Simulation summary

CaHfCu7Hg3 (Pm) by GGA-PBEsol → volume 16.3 Å³ per atom
Sc4COCl4, sheet by GGA-PBEsol → lattice constant a 3.355 Å, lattice constant b 5.815 Å, mean distance to the nearest neighbour 2.374 Å, height between the outermost atoms 5.730 Å